Simulation summary

CaNiAl₉ [P6₃/mmc] by r2SCAN meta-GGA -> EFG V_zz (Ca) -0.86 ×10²¹ V/m², EFG asymmetry (Ca) 0.00, Ca quadrupolar coupling magnitude 0.848 MHz, position of the highest-frequency peak in the calcium NQR spectrum 0.182 MHz
Zr₂MnGe₂ [C2/m] by r2SCAN meta-GGA -> EFG V_zz (Mn) -2.98 ×10²¹ V/m², EFG asymmetry (Mn) 0.72, Mn quadrupolar coupling magnitude 23.7 MHz, position of the highest-frequency peak in the manganese NQR spectrum 6.58 MHz